We ran BEEF-vdW on Ni substituting for Pd (site 1 of 7) in Pd13Au3 in Amm2 (1 in 26) (remark: doubtful) and found that its electron spin polarization in an energy window around EF is -21.73 % and its total magnetic moment per cell is 7.518 Bohr magnetons.

We ran HSE06 on Ga2Ti3O in P4132, no. 213 and found that its formation energy per atom is -1.3 eV atom⁻¹.

When neutral antisite Co on the Pt sublattice (CoPt) in NiPtCo2Fe2 in P3m1, no. 156 (36-atom cell) is calculated with r²SCAN+rVV10, the DOS within ~0.4 eV of EF is 0.600 states/eV per atom, the electron spin polarization in an energy window around EF is -58.15 %, the total magnetic moment per cell is 65.18 Bohr magnetons and the largest atomic spin magnetic moment is 3.122 Bohr magnetons.

When a (0001) surface slab of FeMn3 (about 12 Å thick ({0001} on the underlying hexagonal axes), with Sn for the outermost Fe) is calculated with HISS, the theoretical band gap Eg is 0.0 eV.

We ran r²SCAN+D3(BJ) on Pd4Te3SeI8 in Cm, no. 8 and found that its mean nearest-neighbour (NN) distance of tellurium for a coordination number of 3 is 2.716 Å and its mean nearest-neighbour (NN) distance of selenium for a coordination number of 3 is 2.487 Å.

When V substituting for Mo (site 4 of 4) in W5Mo7 in P2/m (1 in 14) is calculated with HSE12, the DOS within ~0.4 eV of EF is 0.338 states/eV per atom.

When Te incorporated on the As sublattice (TeAs) (site 1 of 3) in ordered In0.4Ga0.6As0.6Sb0.4 in Cm, no. 8 (1 in 9) is calculated with r2SCAN (remark: doubtful), the a is 14.25 Å, the c lattice constant is 10.52 Å and the change in average atomic volume is 2.822 %.

When Ga7N3SbAs3 in R3, no. 146 is calculated with PBEsol, the formation energy per atom is -0.2 eV atom⁻¹.